Task: estimate the r²SCAN result for Hf3Pt12Ga (P4/mmm).
Answer: intensity reflection coefficient at 450 nm 59 %, intensity reflection coefficient at 550 nm 57 %, intensity reflection coefficient at 633 nm 61 % and intensity reflection coefficient at 650 nm 60 %

Q: What does r²SCAN give for Nb₂BS MAX phase?
A: The intensity reflection coefficient at 450 nm is 43 %, the intensity reflection coefficient at 550 nm is 42 %, the intensity reflection coefficient at 633 nm is 46 % and the intensity reflection coefficient at 650 nm is 47 %.